Crystal	Symmetry	System	Theory	Remark	Result
diamond-cubic germanium	Fd3̄m	P–vacancy complex (P_{Ge}–V_{Ge}), N↑ − N↓ equivalent to 1 μB at q = -2 and 0 μB at q = -3	HSE06	less sure for a partly filled level; such values missed their lab check	spectral width of the emission at T = 0 K (e⁻ capture, initial q = -2) 0.07 eV; FWHM at 0 K of the luminescence from hole capture by a centre of charge -3 0.06 eV
h-boron nitride	-	Al substituting for B (Al_{B}), N↑ − N↓ equivalent to 1 μB at q = -1 and 0 μB at q = -2	HSE06	one charge is never the lowest (negative U); such values missed their lab check	FWHM at 0 K of the luminescence from hole capture by a centre of charge -2 0.60 eV
beta-silicon nitride	P6₃/m	Mg–Si complex (Mg_{Si}–Si_{N}), N site type: 3 × Si at mean 1.73 Å, spin polarization 1 μB at q = 0 and 0 μB at q = -1, metastable minimum used for q = -1	HISS	such values missed their lab check	spectral width of the emission at T = 0 K (e⁻ capture, initial q = 0) 0.56 eV; FWHM at 0 K of the luminescence from hole capture by a centre of charge -1 0.57 eV
wurtzite aluminum nitride	P6₃mc	Zn–H complex (Zn_{Al}–Hᵢ), N↑ − N↓ equivalent to 1 μB at q = -1 and 0 μB at q = -2	r2SCAN	one charge is never the lowest (negative U); the pair isn't bound at some charges; such values missed their lab check	spectral width of the emission at T = 0 K (e⁻ capture, initial q = -1) 0.78 eV; FWHM at 0 K of the luminescence from hole capture by a centre of charge -2 0.59 eV
silicon-I	-	As–Ni complex (As_{Si}–Niᵢ), N↑ − N↓ equivalent to 0 μB at q = +1 and 1 μB at q = 0	HSE06	the pair isn't bound at some charges; depends on the cell's size; such values missed their lab check	FWHM at 0 K of the luminescence from hole capture by a centre of charge 0 0.04 eV
beta-gallium oxide	-	S–vacancy complex (S_{O}–V_{O}), 3-fold Ga-coordinated O site (mean distance 1.91 Å) and 4-fold Ga-coordinated O site (mean distance 2.01 Å), total magnetic moment 0 μB for q = +2 and 1 μB for q = +1, metastable configuration for q = +1	HSE06	one charge is never the lowest (negative U); the host also self-traps holes; such values missed their lab check	FWHM at 0 K of the luminescence from hole capture by a centre of charge +1 0.54 eV
CaF₂ (calcium fluoride)	Fm3̄m	vacancy on the F sublattice (V_{F}), N↑ − N↓ equivalent to 1 μB at q = 0 and 0 μB at q = -1	r2SCAN	such values missed their lab check	FWHM at 0 K of the luminescence from hole capture by a centre of charge -1 0.57 eV
alpha-alumina	-	Mo interstitial defect (Moᵢ), N↑ − N↓ equivalent to 1 μB at q = +1 and 0 μB at q = 0	r2SCAN	such values missed their lab check	FWHM at 0 K of the luminescence from hole capture by a centre of charge 0 0.74 eV
4H-silicon carbide	-	vacancy–H complex (V_{C}–Hᵢ), h configuration on the C sublattice, M(q = +2) = 1 μ_B, M(q = +1) = 0 μ_B, with the q = +1 state metastable	DD-r2SCAN	one charge is never the lowest (negative U); such values missed their lab check	spectral width of the emission at T = 0 K (e⁻ capture, initial q = +2) 0.39 eV
rutile tin dioxide	P4₂/mnm	Ru substituting for Sn (Ru_{Sn}), N↑ − N↓ equivalent to 3 μB at q = +1 and 2 μB at q = 0	DD-r2SCAN	such values missed their lab check	spectral width of the emission at T = 0 K (e⁻ capture, initial q = +1) 0.48 eV; FWHM at 0 K of the luminescence from hole capture by a centre of charge 0 0.47 eV
c-boron arsenide	-	Ni substituting for B (Ni_{B}), N↑ − N↓ equivalent to 2 μB at q = -1 and 1 μB at q = -2	HISS	such values missed their lab check	spectral width of the emission at T = 0 K (e⁻ capture, initial q = -1) 0.11 eV; FWHM at 0 K of the luminescence from hole capture by a centre of charge -2 0.13 eV
2H-WSe2	P63/mmc	vacancy of Se, net spin 0 μB at charge 0 and 1 μB at charge -1	HSE06	such values missed their lab check	spectral width of the emission at T = 0 K (e⁻ capture, initial q = 0) 0.10 eV; FWHM at 0 K of the luminescence from hole capture by a centre of charge -1 0.09 eV
anatase TiO2	I41/amd	N on O's site, net spin 2 μB at charge +3 and 1 μB at charge +2, in a metastable form at charge +2	DD-r2SCAN	one charge is never the lowest (negative U); one vibration describes it poorly; the host also self-traps holes; such values missed their lab check	FWHM at 0 K of the luminescence from hole capture by a centre of charge +2 0.53 eV
HfZrO₄ (HZO)	Pc	Ga–vacancy complex (Ga_{Hf}–V_{O}), O site, CN = 2 Hf + 1 Zr, ⟨d⟩ = 2.11 Å, M = 1 μB (q = -2) and 0 μB (q = -3)	HSE06	it has rearranged away from the named sites; the host also self-traps holes; such values missed their lab check	FWHM at 0 K of the luminescence from hole capture by a centre of charge -3 0.45 eV
monoclinic hafnium oxide	P2₁/c	Si–W complex (Si_{Hf}–W_{Hf}), N↑ − N↓ equivalent to 1 μB at q = +3 and 0 μB at q = +2	HISS	the same atoms are lower as another defect; such values missed their lab check	spectral width of the emission at T = 0 K (e⁻ capture, initial q = +3) 0.58 eV
rhombohedral LaAlO3	R-3c	vacancy of O, net spin 0 μB at charge +2 and 1 μB at charge +1	HSE06	such values missed their lab check	spectral width of the emission at T = 0 K (e⁻ capture, initial q = +2) 0.53 eV; FWHM at 0 K of the luminescence from hole capture by a centre of charge +1 0.52 eV
cubic Y2O3	Ia-3	interstitial H, net spin 0 μB at charge +1 and 1 μB at charge 0	HSE06	one charge is never the lowest (negative U); the host also self-traps holes; such values missed their lab check	FWHM at 0 K of the luminescence from hole capture by a centre of charge 0 0.56 eV
baddeleyite (zirconia)	-	Ni substituting for Zr (Ni_{Zr}), N↑ − N↓ equivalent to 1 μB at q = -1 and 2 μB at q = -2	r2SCAN	such values missed their lab check	spectral width of the emission at T = 0 K (e⁻ capture, initial q = -1) 0.58 eV
zinc-blende ZnS	F-43m	Cu on Zn's site, net spin 1 μB at charge 0 and 0 μB at charge -1	HISS	such values missed their lab check	spectral width of the emission at T = 0 K (e⁻ capture, initial q = 0) 0.22 eV; FWHM at 0 K of the luminescence from hole capture by a centre of charge -1 0.21 eV
wurtzite GaN	P63mc	interstitial H next to interstitial N, net spin 0 μB at charge +2 and 1 μB at charge +1	r2SCAN	a lower electronic state was found; the pair isn't bound at some charges; one charge would lose its carrier to a band; such values missed their lab check	spectral width of the emission at T = 0 K (e⁻ capture, initial q = +2) 0.47 eV
diamond (carbon)	-	substitutional Ag dopant (Ag_{C}), N↑ − N↓ equivalent to 3 μB at q = 0 and 2 μB at q = -1	DD-r2SCAN	the spin is unsure; such values missed their lab check	spectral width of the emission at T = 0 K (e⁻ capture, initial q = 0) 0.15 eV; FWHM at 0 K of the luminescence from hole capture by a centre of charge -1 0.18 eV
zinc blende gallium phosphide	-	Ti substituting for Ga (Ti_{Ga}), N↑ − N↓ equivalent to 1 μB at q = 0 and 2 μB at q = -1	r2SCAN	such values missed their lab check	spectral width of the emission at T = 0 K (e⁻ capture, initial q = 0) 0.12 eV; FWHM at 0 K of the luminescence from hole capture by a centre of charge -1 0.12 eV
MgO	Fm-3m	interstitial H, net spin 1 μB at charge 0 and 0 μB at charge -1	HSE06	one charge is never the lowest (negative U); such values missed their lab check	FWHM at 0 K of the luminescence from hole capture by a centre of charge -1 0.78 eV
cubic indium phosphide	F4̄3m	Sb substituting for In (Sb_{In}), N↑ − N↓ equivalent to 0 μB at q = +2 and 1 μB at q = +1	r2SCAN	such values missed their lab check	FWHM at 0 K of the luminescence from hole capture by a centre of charge +1 0.18 eV
zinc blende SiGe	-	Au substituting for Si (Au_{Si}), ordered alloy, total magnetic moment 1 μB for q = 0 and 0 μB for q = -1	HISS	the spin is unsure; a lower electronic state was found; such values missed their lab check	spectral width of the emission at T = 0 K (e⁻ capture, initial q = 0) 0.10 eV; FWHM at 0 K of the luminescence from hole capture by a centre of charge -1 0.11 eV
zinc blende gallium arsenide	-	W interstitial defect (Wᵢ), N↑ − N↓ equivalent to 2 μB at q = +2 and 1 μB at q = +1	HISS	such values missed their lab check	spectral width of the emission at T = 0 K (e⁻ capture, initial q = +2) 0.12 eV; FWHM at 0 K of the luminescence from hole capture by a centre of charge +1 0.13 eV
B4 zinc oxide	-	Bi substituting for Zn (Bi_{Zn}), N↑ − N↓ equivalent to 1 μB at q = +2 and 0 μB at q = +1	HISS	such values missed their lab check	spectral width of the emission at T = 0 K (e⁻ capture, initial q = +2) 0.49 eV
zinc blende ZnSe	F4̄3m	Cu substituting for Zn (Cu_{Zn}), N↑ − N↓ equivalent to 1 μB at q = 0 and 0 μB at q = -1	HISS	such values missed their lab check	spectral width of the emission at T = 0 K (e⁻ capture, initial q = 0) 0.16 eV; FWHM at 0 K of the luminescence from hole capture by a centre of charge -1 0.15 eV